Compound & Symmetry & System & Functional & Result & measured \\
\hline
CdFe$_{2}$Te$_{4}$ & Pc, no. 7 & transition: Curie & HSE06 fit to orders & mean-field T$_{C}$ from exchange constants fitted to HSE06 energies of magnetic configurations 1266 K; Curie-Weiss temperature from HSE06 energy mapping -1575 K; spin-wave bandwidth (HSE06, total-energy mapping) 147 meV & - \\
Rb$_{4}$CaCr$_{3}$Cl$_{12}$ & R$\bar{3}$, no. 148 & transition: Curie & HSE06 fit to orders & mean-field T$_{C}$ from exchange constants fitted to HSE06 energies of magnetic configurations 161 K; Curie-Weiss temperature from HSE06 energy mapping 161 K; spin-wave bandwidth (HSE06, total-energy mapping) 42 meV; spin stiffness D (HSE06, fit to magnetic orderings) 89 meV Å² & - \\
PbFe$_{2}$O$_{4}$ & P1, no. 1 & transition: Curie & HSE06 fit to orders & mean-field T$_{C}$ from exchange constants fitted to HSE06 energies of magnetic configurations 1205 K; Curie-Weiss temperature from HSE06 energy mapping -1241 K; spin-wave bandwidth (HSE06, total-energy mapping) 126 meV & - \\
Cu$_{3}$ZnFe$_{8}$O$_{16}$ & P$\bar{4}$m2, no. 115 & transition: Curie & HSE06 fit to orders & mean-field T$_{C}$ from exchange constants fitted to HSE06 energies of magnetic configurations 175 K; Curie-Weiss temperature from HSE06 energy mapping 0.0 K; spin-wave bandwidth (HSE06, total-energy mapping) 130 meV; spin stiffness D (HSE06, fit to magnetic orderings) 23 meV Å² & - \\
Fe3O4 & I41/amd & transition: Curie & HSE06 fit to orders & mean-field T$_{C}$ from exchange constants fitted to HSE06 energies of magnetic configurations 456 K; Curie-Weiss temperature from HSE06 energy mapping -356 K; spin-wave bandwidth (HSE06, total-energy mapping) 75 meV; spin stiffness D (HSE06, fit to magnetic orderings) 197 meV Å² & - \\
CrV3O8 & P-1 & transition: Curie & HSE06 fit to orders & mean-field T$_{C}$ from exchange constants fitted to HSE06 energies of magnetic configurations 111 K; Curie-Weiss temperature from HSE06 energy mapping 72 K; spin-wave bandwidth (HSE06, total-energy mapping) 91 meV; spin stiffness D (HSE06, fit to magnetic orderings) 44 meV Å² & - \\
Cd3CoCr8S16 & P63mc & transition: Curie & HSE06 fit to orders & mean-field T$_{C}$ from exchange constants fitted to HSE06 energies of magnetic configurations 390 K; Curie-Weiss temperature from HSE06 energy mapping 85 K; spin-wave bandwidth (HSE06, total-energy mapping) 89 meV; spin stiffness D (HSE06, fit to magnetic orderings) 153 meV Å² & - \\
Cu$_{2}$ZnO$_{4}$ & Fd$\bar{3}$m, no. 227 & transition: Curie & HSE06 fit to orders & mean-field T$_{C}$ from exchange constants fitted to HSE06 energies of magnetic configurations 364 K; Curie-Weiss temperature from HSE06 energy mapping 364 K; spin-wave bandwidth (HSE06, total-energy mapping) 158 meV; spin stiffness D (HSE06, fit to magnetic orderings) 44 meV Å² & - \\
MnF$_{3}$ & I4$_{1}$/a, no. 88 & transition: Curie & HSE06 fit to orders & mean-field T$_{C}$ from exchange constants fitted to HSE06 energies of magnetic configurations 68 K; Curie-Weiss temperature from HSE06 energy mapping 68 K; spin-wave bandwidth (HSE06, total-energy mapping) 18 meV; spin stiffness D (HSE06, fit to magnetic orderings) 17 meV Å² & MnF3 (C2/c): Curie-Weiss temperature = 8 K (Curie-Weiss fit 90 to 290 K, magnetic susceptibility) \\
Ni$_{3}$Fe$_{5}$AlCr$_{3}$O$_{15}$N & Cm, no. 8 & transition: Curie & HSE06 fit to orders & mean-field T$_{C}$ from exchange constants fitted to HSE06 energies of magnetic configurations 721 K; Curie-Weiss temperature from HSE06 energy mapping -702 K; spin-wave bandwidth (HSE06, total-energy mapping) 134 meV & - \\